* CoAg [P$\bar{6}$m2]: PBE density of states within about 0.2 eV of the Fermi level 0.976 states/eV per atom, mean Fermi velocity 3.492 10⁵ m/s, spin polarisation near the Fermi level -69.26 %, largest spin moment on one atom 1.787 μB